La2ONCl (C2/m, #12) was studied in r2SCAN meta-GGA, where its average volume per atom equals 22.0 Å3/atom.

ZrRhPtIn (I-4m2, #119) was studied in r2SCAN meta-GGA, where its C_abs/V of a small sphere in water (400–700 nm) equals 11 μm²/μm³ and its C_abs/V of a small sphere in water (700–1350 nm) equals 3.9 μm²/μm³.

Within r2SCAN+U, BiCr2TaO8 (Cmmm, #65) is found to have a magnetization M of 0.00 Bohr magnetons per atom.

Y4TeSe2S (P2/m) was studied in r2SCAN meta-GGA, where its average net Bader charge per Y atom equals 1.67 e, its average net Bader charge per Te atom equals -1.50 e, its average net Bader charge per Se atom equals -1.67 e and its average net Bader charge per S atom equals -1.84 e.